CuAlSe2 (space group R3m)
functional: rVV10
remark: without LO-TO splitting
highest zone-center phonon: 392 cm⁻¹

Ga4As2BiP (space group I-4)
functional: HSE06
hole mass (harmonic mean over directions): 0.094 m_e
energy of mixing from Ga2AsBi and Ga2AsP in the I-42d structure: 35.26 meV/atom

1T-PdSe2 (space group P-3m1)
functional: r2SCAN+D3(BJ)
lattice constant a: 3.747 Å
lattice constant c: 4.864 Å
density: 7.420 g/cm³
mean distance to the nearest neighbour: 2.521 Å
shortest distance from Pd to its first shell of neighbours: 2.521 Å
longest distance from Pd to its first shell of neighbours: 2.521 Å
measured: PdSe2 (distorted pyrite-type orthorhombic, Pbca): density = 6.77 g/cm³

tetragonal Ag2 Al1 B1 S4 (space group I-4)
functional: GW (G0W0 from r2SCAN)
theoretical band gap: 3.25 eV

cubic Au1 Cu4 Sn1 (space group F-43m)
functional: HSE06
lowest optical phonon at the zone centre (negative if imaginary): 51.06 cm⁻¹

TlCdRhCl6 (space group P312), -1% biaxial strain in the (10-10) plane
functional: HSE06
volume: 29.0 Å³ per atom

monoclinic Ag2 Au1 Ca3 Pt3 Sr3 (space group C2)
functional: SevenNet-0 (machine-learned potential)
formation energy: -0.66 eV per atom

tetragonal Fe1 Pd5 Pt2 (space group I4/mmm)
functional: PBEsol
Poisson's ratio (Hill average): 0.340
longitudinal speed of sound in a polycrystal: 4.831 km/s
transverse speed of sound in a polycrystal: 2.377 km/s
elastic Debye temperature: 326.6 K